Task: estimate the DFT (PBE) result for AlMn2As3 [P-6m2].
Answer: density of states within about 0.2 eV of the Fermi level 0.649 states/eV per atom, spin polarisation near the Fermi level -6.97 % and largest spin moment on one atom 2.835 μB

Q: What does DFT (PBE) give for Mn6LaGe4P2 [Cmcm]?
A: The volume is 14.6 Å³ per atom.

Task: estimate the DFT (r2SCAN) result for ZnCr2O4 [Fd-3m] (spins ferromagnetic).
Answer: net moment 0.86 μB per atom

Task: estimate the DFT (PBEsol) result for Rh3YC [Pm-3m] (uniaxial strain ∥ [111]: +3%).
Answer: lowest optical phonon at the zone centre (negative if imaginary) 88.23 cm⁻¹